Calculations on Y6Ir2O [C2/m] with r2SCAN yield a formation energy per atom of -1.2 eV atom⁻¹.
With r2SCAN+rVV10, we obtain for Sr<sub>4</sub>Zr<sub>3</sub>TiO<sub>12</sub> [P-1, triclinic] a formation energy per atom of -3.6 eV atom⁻¹.
Calculations on FeGa7Al24N32 [Cm] with r2SCAN yield a formation energy per atom of -1.4 eV atom⁻¹.
Calculations on rhombohedral ErInB2O6 [R-3, #148] with r2SCAN yield a formation energy per atom of -2.8 eV atom⁻¹.